DFT results

In4NP2Sb (space group P3m1) (ordered, space group P3m1, 20% unlike pairs) was studied in MS-PBEl, where its density of states within about 0.4 eV of the Fermi level equals 0.127 states/eV per atom.
Within DFT-PBEsol, Ba2Ru3O8 (space group C2/m) is found to have a density of states within about 0.4 eV of the Fermi level of 0.658 states/eV per atom.
Ni2Se3S (space group C2/m) (-0.75% biaxial strain in the (010) plane) was studied in rev-vdW-DF2, where its density of states within about 0.4 eV of the Fermi level equals 0.500 states/eV per atom, its energy relative to the unstrained cell equals 0.931 meV/atom and its mean in-plane stress, positive in tension equals -1.032 GPa.
Within GAM, Zn4InPbSi2As8 (space group Amm2) (uniaxial strain ε = -1% along [010]) is found to have a density of states within about 0.4 eV of the Fermi level of 0.354 states/eV per atom, an energy relative to the unstrained cell of 0.396 meV/atom and a uniaxial stress, positive in tension of -0.528 GPa.